ZnBeO2 (I-42d) by DFT-r2SCAN => maximum phonon frequency 903 cm^-1, frequency of the uppermost LO branch as q → 0 903 cm^-1, first moment of the normalized phonon density of states 464 cm^-1, first-moment Debye temperature 890 K, largest gap in the vibrational density of states (VDOS) 30 cm^-1, zero-point energy correction 86.3 meV per atom
Ba5Y8Zn4O21 (I4/m), at 600 kelvin by DFT-r2SCAN => a-axis phonon thermal conductivity κph 1.9 W m⁻¹ K⁻¹, phonon thermal conductivity along b 1.9 W m⁻¹ K⁻¹, c-axis lattice thermal conductivity 2.2 W m⁻¹ K⁻¹